First-principles data

α-quartz SiO2(0001) with 9.7 geminal silanols per nm², band of the O-H stretch of hydrogen-bonded OH bonded to Si (the lower in wavenumber of 2 such; 7 modes per cell), 1.4 nm² per periodic cell by r2SCAN+rVV10 (remark: such values missed their lab check in r2SCAN+rVV10; rough for a hydrogen-bonded group) → anharmonic wavenumber (Morse estimate) 3154 cm-1
hydroxylated α-Al2O3(0001), with 15.3 bridging OH per nm², band of the O-H stretch of hydrogen-bonded OH bonded to two Al and Hf (one mode per cell) at the reacting site after the step O-H* + Hf(OMe)4 → O-Hf(OMe)3* + MeOH, 1.4 nm² cell by r2SCAN+rVV10 (remark: such values missed their lab check in r2SCAN+rVV10; the product may have lower forms; rough for a hydrogen-bonded group) → anharmonic wavenumber (Morse estimate) 3427 cm-1
β-phase Si$_{3}$N$_{4}$ (0001) surface with areal densities of 6.0 NH$_{2}$/nm² and 6.0 NH/nm², band of the antisymmetric N-H stretch of weakly hydrogen-bonded NH2 bonded to Si (2 modes per cell) at the reacting site before the step N-H* + SiMe2(NMe2)2 → N-SiMe2(NMe2)* + HNMe2, 1.5 nm² per periodic cell by r2SCAN+rVV10 (remark: such values missed their lab check in r2SCAN+rVV10; rough for a hydrogen-bonded group) → anharmonic wavenumber (Morse estimate) 3441 cm-1
GaN(0001), with NH2 on three in four of the top Ga atoms and NH3 on the rest, band of the N-H stretch of hydrogen-bonded NH3 bonded to Ga (mixed with the N-H stretch of hydrogen-bonded NH2 bonded to Ga; the highest in wavenumber of 3 such; 3 modes per cell), 1.0 nm² cell by r2SCAN+rVV10 (remark: the slab has an unscreened polarization field; rough for a hydrogen-bonded group) → anharmonic wavenumber (Morse estimate) 3166 cm-1